First-principles data

Crystal; Space group; Method; Modulus of rigidity (Hill average) [GPa]; E_VRH [GPa]; Elastic constant C11 [GPa]; Elastic constant C12 [GPa]; Elastic constant C44 [GPa]; ν_VRH
NiCo3; Pm-3m; MEAM (force field); 98.43; 255.5; 308.1; 162.2; 120.3; 0.298